DFT results

r2SCAN+U+rVV10 run on CoC4H2O4·3H2O in P-1 (remark: the magnetic order is undecided) finished: largest atomic magnetic moment = 2.63 μ_B, volume magnetization μ_0M = 0.19 T, energy advantage of parallel spin alignment over the best alternative arrangement = 0.0 meV per magnetic atom